Calculated properties

r2SCAN predicts that NbMoCo2Si2 (Pmn21) has a mean distance from Mo to its 11 nearest neighbours of 2.708 Å.